{"compound": "zirconium molybdate (ZrMo2O8)", "space_group": "P-3m1, trigonal", "system": "2D slab, 1 layer", "method": "GLLB-SC", "calculated minimum direct energy gap [eV]": 5.699}
{"compound": "zincblende tin carbide", "system": "(110) surface, 3.6 Å film, hydrogen-capped", "method": "HSE06@PBE", "calculated minimum direct energy gap [eV]": 4.153}